{"formula": "amorphous In-Ga-O with In:Ga = 1:1", "case": "O atom (bonded to 2 In and 1 Ga; 2.61 Å from the defect) at an O vacancy with one H 3.3 Å away (charge -1; as H on metal; the missing O was bonded to 1 In and 2 Ga; the metals nearest to the vacant site are In at 1.5 Å, Ga at 1.7 Å, Ga at 2.7 Å, Ga at 3.5 Å and In at 3.7 Å)", "xc": "LAK on r2SCAN geometries", "remark": "such values missed their lab check; a learned potential made the glass; metals trap two of the electrons, and in HSE06 such forms are almost never as stable as charge +1", "¹⁷O quadrupole coupling C_Q (eQV_zz/h) [MHz]": 4.10}
{"formula": "zircon-type ZrSiO4", "case": "(P(Si)–V(O)) defect complex, lowest-energy configuration for each charge state", "xc": "DFT-r2SCAN", "remark": "the supercell may bias an open shell's anisotropy; not checked against measurements", "rate of change of formation energy with (001) in-plane biaxial tensile strain at charge 0 [meV/%]": 23, "strain derivative of the defect formation energy for uniaxial stress along [100] (tensile strain positive), charge state 0, minimum over defect orientations [meV/%]": 4, "rate of change of the formation energy with uniaxial-stress tensile strain along [100], q = 0, highest value over orientations [meV/%]": 18}
{"formula": "H-terminated Ge(100)-(2×1), one H per dimer atom, after substituting F for 1.6 H per nm²", "case": "removal of one surface atom as GeF2(g), 1.28 nm² slab cell", "xc": "r2SCAN+rVV10", "remark": "not checked against measurements; an upper bound", "lowest removal energy found among the sites, with any ligands supplied by the surface [eV]": 4.08}
{"formula": "ordered In0.5Ga0.5As", "case": "recoiling As atom, CuAu-ordered zinc blende, struck atom bonded to 2 Ga and 2 In, 144-atom supercell at 0 K, kick about 3° off [1-1-1] and 66° off the nearest bond, aimed 2.3 Å wide of the As atom 3.7 Å ahead, single trajectory following a 10.9 eV recoil", "xc": "r2SCAN molecular dynamics", "PKA displacement at t = 7.28 fs [angstrom]": 0.38, "PKA displacement at t = 9.45 fs [angstrom]": 0.49, "PKA displacement at t = 13.89 fs [angstrom]": 0.72, "PKA displacement at t = 18.46 fs [angstrom]": 0.94, "PKA displacement at t = 27.96 fs [angstrom]": 1.39, "PKA displacement at t = 40.54 fs [angstrom]": 1.95}
{"formula": "reaction MoO2(acac)2* → MoO2(CH3C(O)CC(CH3)O)(acac)* + H* on Mo(110) precovered with 4.6 NH per nm²", "case": "1.75 nm² cell, acac: acetylacetonate", "xc": "optB88-vdW//rev-vdW-DF2", "remark": "the same calculation in rev-vdW-DF2 missed its lab check on clean surfaces' barriers", "activation barrier relative to the adsorbed reactant [eV]": 0.73, "TS energy vs. gas-phase reactant [eV]": -4.77, "ΔEa,app (covered − clean), with gas-phase reference states [eV]": 0.50}
{"formula": "SiCl3CH3 on the Si/Ti-terminated C54 TiSi2(131) surface (a < b < c setting)", "xc": "detailed balance with unit sticking on r2SCAN+rVV10//rev-vdW-DF2", "remark": "the same calculation in rev-vdW-DF2 missed its lab check on binding energies", "log10 k_des (s⁻¹) at 200 °C": 6.2, "log10 k_des (s⁻¹) at 300 °C": 7.9, "log10 k_des (s⁻¹) at 400 °C": 9.0}
{"formula": "CaO in the rock-salt structure with Ba occupying 1 of the 16 Ca sites in the cell", "case": "stress-free, space group Im-3m, pseudocubic axes a ≤ b ≤ c, single domain at 0 K and fixed strain", "xc": "DFT-PBEsol", "remark": "the same calculation in r2SCAN+rVV10 missed its lab check", "mean static dielectric constant ε0": 19.7, "static κ along the a axis": 19.7, "static εr along b": 19.7, "total (ionic + electronic) dielectric constant in the c direction": 19.7}
{"formula": "BN", "sg": "F-43m", "case": "Fe on B's site, charge -1, spin 2, about D2d symmetry, nucleus: N with 4 B at 1.54 to 1.57 Å, 3.99 Å from the atom with the most spin, mean of 8 alike", "xc": "r2SCAN on HSE06 geometries", "e²Qq/h (¹⁴N) [MHz]": -0.52, "Voronoi spin population of the atom [electrons]": 0.008}